Simulation summary

monoclinic hafnia, N at an interstitial site next to a F substitutional on O, charge 0, on the O site with 3 Hf at 2.04 to 2.14 Å, atom: F with 3 Hf at 2.18 to 2.24 Å and 6 O at 2.28 to 2.65 Å, part of the defect
functional: PBEsol ΔSCF on r2SCAN geometries
remark: such values missed their lab check, which had only other elements
F 1s binding energy minus that of fluorine substituting for oxygen in charge state +1: -0.72 eV

bare NiAl(110), F atom (bonded to 2 Al of the surface; one of 2 alike) of reacted XeF2 (split into Xe (with no bond to the surface) and 2 × F (on Al)), coverage 1.08 per nm²
functional: PBEsol ΔSCF on r2SCAN+rVV10 geometries
remark: not checked against measurements; other products may be lower
ΔBE(F 1s) vs. F bonded to Xe in XeF<sub>2</sub>(g) (adsorbate-free surface work function Φ added): -1.69 eV